{"compound": "Y₂Ni₁₁Be₆", "space_group": "R3̄m, no. 166", "method": "r2SCAN", "E_form [eV atom⁻¹]": -0.32}
{"compound": "C₃H₃N₃Cl₄", "space_group": "C2, no. 5", "method": "r²SCAN+rVV10", "E_form [eV atom⁻¹]": -0.03}